Simulation summary

formula & symmetry & functional & volume [Å³ per atom] \\
\hline
IrPd$_{14}$Ge$_5$Te$_6$ & #8 & r²SCAN & 19 \\